Calculated properties

r2SCAN, against HSE06's band edges gives the Sn$_{Bi}$ defect in Bi$_{2}$(SeO$_{3}$)$_{2}$(SeO$_{4}$) [No. 15] a defect's donor level, below the conduction-band bottom of 2.53 eV, a defect's acceptor level, above the valence-band top of 2.46 eV, a defect's deepest level, from the nearer band edge of 2.46 eV, a peak of the defect's emission of 1.43 eV and a defect's classical barrier to capture of 0.40 eV.

r2SCAN+rVV10 gives calcite-type ZnCO$_{3}$ an energy of formation of -1.62 eV per atom. Experiment gives it a formation enthalpy of -813 kJ/mol, or -1.69 eV/atom (298 K).

r2SCAN+U gives Cu$_{3}$Mo$_{2}$O$_{8}$(OH)$_{2}$ [No. 2] (remark: the magnetic order is undecided) a net moment of 0.00 μB per atom.

DFT (r2SCAN) predicts that Y36NbW5O72 [P-1] (remark: the magnetic order is undecided) has a net moment of 0.01 μB per atom.

DFT (r2SCAN) gives the (100) surface plane of CaY$_{5}$Ag$_{6}$ [No. 65] a work function of 3.24 eV.

DFT (r2SCAN) predicts that Nd$_{3}$Ag$_{4}$Sn$_{4}$ [No. 71] has a shear modulus of 43 GPa and a Young's modulus of 109 GPa.

r2SCAN+rVV10 gives CsAuSnS3 [P4/mcc] a net moment of 0.00 μB per atom.

DFT (r2SCAN) gives the (110) surface plane of Er$_{2}$CuGa [No. 123] a work function of 3.60 eV.

r2SCAN+U predicts that BiMnO(AsO$_{4}$) [No. 2] has a volume of 13.9 Å³ per atom.

DFT (r2SCAN) gives Ti$_{8}$GeSi$_{7}$ [No. 2] an elongation of the equilibrium shape of 1.23, a flatness of the equilibrium shape of 1.01, a mean surface energy of the equilibrium shape of 1.76 J/m², a formation energy of a 5 nm particle of -0.552 eV per atom and a sphericity of the equilibrium shape of 0.89.

DFT (r2SCAN) predicts that Zr$_{3}$Cd$_{3}$O [No. 227] has a net moment of 0.00 μB per atom.

DFT (r2SCAN) gives Y$_{2}$FeCo$_{2}$ [No. 71] a largest atomic moment of 2.78 μB, a magnetisation of 0.00 T, a size of the spin polarisation at Fermi level of 0.00 % and a lead of parallel spins over the best other order of -38 meV per magnetic atom.

an optimally tuned hybrid with spin-orbit coupling gives MgZn$_{2}$(AsO$_{4}$)$_{2}$ [No. 14] a computed band gap of 6.43 eV.

DFT (r2SCAN) gives SrAlAs [No. 62] a computed band gap of 0.00 eV.

DFT (r2SCAN) gives the (001) surface of LuIn3Al8Sb12 [P1] a surface energy of 0.65 J/m².

DFT (r2SCAN) gives the (103) surface of ZrFeCo [Imma] a surface energy of 2.31 J/m².

DFT (r2SCAN) gives the (01$\bar{1}$2) surface plane of Mg$_{2}$Ni$_{3}$Si [No. 166] (no spin) a work function of 4.20 eV.

DFT (r2SCAN) gives Sr$_{4}$Zr$_{4}$O$_{11}$ [No. 6] a volume of 14.7 Å³ per atom.

DFT (r2SCAN) gives Mn$_{6}$RhPt [No. 123] a bulk modulus of 123 GPa.

DFT (r2SCAN) gives Cs$_{3}$Au [No. 12] a density of 3.07 g/cm³, an energy above competing phases of 11 meV/atom, a cohesive energy of 1.55 eV/atom and a states at Fermi level of 1.01 per eV per atom.

DFT (r2SCAN) predicts that Cs$_{2}$ZnOs(CN)$_{6}$ [No. 225] has a volume of 18.7 Å³ per atom.

r2SCAN+rVV10 predicts that Ho$_{2}$TeSe$_{2}$ [No. 70] has a volume of 30.0 Å³ per atom.

r2SCAN+rVV10 predicts that chalcopyrite CuGaSe2 [I-42d] has a density of 5.62 g/cm³, an energy above competing phases of -39 meV/atom and a cohesive energy of 3.70 eV/atom. Measurements on it find a density of 5.56 g/cm³ (chalcopyrite) and a cohesive energy of 3.456 eV per atom (mass spectrometry).

DFT (r2SCAN) gives the (11$\bar{2}$0) surface plane of Ti$_{2}$VMo$_{2}$ [No. 166] (remark: on (11−20), next to Ti) a barrier to splitting adsorbed H2O in r2SCAN of 0.11 eV and a transition-state energy for splitting H2O in r2SCAN of -0.863 eV.